When CaSb2F12 in No. 5 is calculated with r²SCAN+rVV10, the calculated minimum direct band gap with spin-orbit coupling is 5.79 eV.
We ran r²SCAN+rVV10 on CsCeAuS3 in No. 11 and found that its calculated minimum direct band gap with spin-orbit coupling is 0.66 eV.
When TlH2AsO4 in Fdd2 is calculated with DFT-r2SCAN, the calculated minimum direct band gap with spin-orbit coupling is 4.51 eV.
We ran DFT-r2SCAN on Th2NpN5 in No. 15 and found that its calculated minimum direct band gap with spin-orbit coupling is 0.55 eV.
When RbMgCd3Sb3 in No. 25 is calculated with r²SCAN+rVV10, the calculated minimum direct band gap with spin-orbit coupling is 0.10 eV.
When PtSiP in No. 61 is calculated with DFT-r2SCAN, the calculated minimum direct band gap with spin-orbit coupling is 0.25 eV.
When C6H6N4O3Pb in No. 14 is calculated with r²SCAN+rVV10, the calculated minimum direct band gap with spin-orbit coupling is 2.33 eV.
We ran DFT-r2SCAN on Cs2U4Nb4O23 in No. 8 and found that its calculated minimum direct band gap with spin-orbit coupling is 2.05 eV.